| Compound | Case | Theory | Remark | Length of the reacting C–H bond in the transition-state structure [Å] | Length of the reacting H–Co bond in the transition-state structure [Å] | Length of the reacting C–Co bond in the transition-state structure [Å] |
|---|---|---|---|---|---|---|
| clean Co(0001) | reaction Ru(EtCp)2 → C14H17Ru* + H* (by C-H scission; Ru(EtCp)2 = bis(ethylcyclopentadienyl)ruthenium) at a full inhibitor layer of ethanol (bound by EtOH → C2H5O* + ½ H2; 5.4 per nm²), less one molecule per cell,, supercell area of 1.47 nm² | r2SCAN+rVV10 | an unconfirmed saddle; the reference layer relaxed to a lower form | 1.57 | 1.57 | 2.17 |